Pd2SiGe (space group Pmc21, no. 26), (010) surface, 18.5 Å slab; PBEsol; surface energy γ: 1.77 J/m2